DFT results

Crystal & Symmetry & Case & Functional & Remark & Result \\
\hline
Lu₂SiO₅ (lutetium oxyorthosilicate) & I4₁/amd & - & PBEsol & without LO-TO splitting & ω_max(Γ) 911 cm-1 \\
D03 Fe₃Ge & - & +3% (110) biaxial strain & r2SCAN & without LO-TO splitting & ω_max(Γ) 301 cm-1 \\
TiCuAl₅ & P4/mmm & - & PET-OMat-S (machine-learned potential) & - & lowest zone-center optical phonon frequency (negative if imaginary) 141.0 cm-1 \\
C2BiO3 & C2/m & - & r2SCAN+D3(BJ) & doubtful: two programs disagree under rVV10 & lowest zone-center optical phonon frequency (negative if imaginary) 55.96 cm-1 \\
BeAg₂SiTe₄ & I4̄2m & - & r2SCAN & - & lowest zone-center optical phonon frequency (negative if imaginary) 44.73 cm-1 \\
NbVFe & Imma & -2.4% (010) biaxial strain & r2SCAN & - & lowest zone-center optical phonon frequency (negative if imaginary) 115.0 cm-1 \\
K2AuCuS2 & C2/m & - & PET-OMat-S+D3(BJ) (machine-learned potential) & - & E_f -0.7 eV atom⁻¹ \\
ordered Hf₀.₂Zr₀.₈ & Immm & -1% (010) biaxial strain & HSE06 & - & average volume per atom 23 A^3/atom \\